PET-OMat-S (machine-learned potential) run on Sr2Ru2NiIrAs4 [C222], biaxially strained by -1.2% in the (010) plane (remark: without LO-TO splitting) finished: ω_max(Γ) = 271 1/cm
r²SCAN run on Mg2CdZnO4 [I-42m], +1.6% biaxial strain in the (001) plane (remark: without LO-TO splitting) finished: ω_max(Γ) = 523 1/cm
HISS run on Mg2Hf2Pd [I4/mmm] (remark: without LO-TO splitting) finished: ω_max(Γ) = 250 1/cm
PET-OMAD-S (machine-learned potential) run on LaRhSn3 [I4mm] (remark: without LO-TO splitting) finished: ω_max(Γ) = 235 1/cm
PET-OMat-S (machine-learned potential) run on ordered MgTe0.25Se0.75 [Pm-3m], +2% equibiaxial strain in (111), other strain components zero (remark: without LO-TO splitting) finished: ω_max(Γ) = 240 1/cm
PBEsol run on RbKGaF5 [Pmmm] (remark: without LO-TO splitting) finished: ω_max(Γ) = 507 1/cm
PET-OMAD-S (machine-learned potential) run on Hg4SnSe3Te2 [R3m] (remark: without LO-TO splitting) finished: ω_max(Γ) = 142 1/cm
r²SCAN run on KP3 [I4/mcm] (remark: without LO-TO splitting) finished: ω_max(Γ) = 817 1/cm